DFT results

- Hf4TiVN4 (space group No. 8): SCAN (remark: doubtful: it includes the strain energy of another functional's geometry) mixing enthalpy with respect to C2/m Hf2TiN2 and C2/m Hf2VN2 10.46 meV per atom